DFT results

## a-InGaZnO₄ cooled at a rate of 270 × 10¹² K/s, Ga atom (bonded to 4 O at 1.82 to 1.86 Å), pristine structure from quench run 6
r2SCAN with semicore states results
remark: such values missed their lab check; a learned potential made the glass
⁷¹Ga quadrupole coupling constant (C_Q): 13.0 MHz